Computed values

Within r2SCAN, Si(B) in zinc-blende BP is found to have a r_min(Si–P), charge state q = +1 of 2.13 angstrom and an off-center displacement of Si (charge state +1) of 0.02 angstrom.